PET-OMAD-S+D3(BJ) (machine-learned potential) run on trigonal ordered In0.25Ga0.75S (No. 156) finished: stiffness matrix element C44 = 12.59 GPa, Voigt-Reuss-Hill Poisson ratio ν_VRH = 0.259